Computed values

When CdZnTeSe (space group R3m) is calculated with HSE06+SOC, the relaxation-time-normalized electrical conductivity of the undoped crystal at 900 K is 0.00063 ×10¹⁸ per Ω m s.

We ran r²SCAN+SOC on Ba2TeSe (space group R-3m, no. 166) and found that its relaxation-time-normalized electrical conductivity of the undoped crystal at 900 K is 0.00012 ×10¹⁸ per Ω m s.

When GaCo2Nb2Sb (space group I-42d, no. 122) is calculated with r²SCAN+SOC (remark: The undoped crystal's own electrons and holes change the coefficient by 10 μV/K or more up to 10¹⁹ per cm³ at 900 K, and the second set's often at heavier doping and lower temperature too. Those values hang on the gap, and on giving electrons and holes the same relaxation time. HSE06 gives these bands a gap of 1.22 eV), the relaxation-time-normalized electrical conductivity of the undoped crystal at 600 K is 0.00065 ×10¹⁸ per Ω m s and the relaxation-time-normalized electrical conductivity of the undoped crystal at 900 K is 0.034 ×10¹⁸ per Ω m s.

When TlTi2C (space group P63/mmc, no. 194) is calculated with r²SCAN+SOC (remark: The undoped crystal's own electrons and holes change the coefficient by 10 μV/K or more up to 10²¹ per cm³ at 300 K, up to 10²¹ at 600 K and up to 10²¹ at 900 K, and the second set's often at heavier doping and lower temperature too. Those values hang on the overlap, and on giving electrons and holes the same relaxation time. r2SCAN can close a real gap. HSE06 gives these bands no gap), the relaxation-time-normalized electrical conductivity of the undoped crystal at 300 K is 250 ×10¹⁸ per Ω m s, the relaxation-time-normalized electrical conductivity of the undoped crystal at 600 K is 250 ×10¹⁸ per Ω m s and the relaxation-time-normalized electrical conductivity of the undoped crystal at 900 K is 250 ×10¹⁸ per Ω m s.